Simulation summary

planar-constrained hexagonal h-GaN with 12.5% of the cations replaced by Zn and 12.5% by Hf, fully relaxed, single Ga<sub>36</sub>Zn<sub>6</sub>Hf<sub>6</sub>N<sub>48</sub> SQS by DFT-PBEsol (remark: not checked against measurements) -> lattice constant a 3.368 Å, lattice constant c 4.715 Å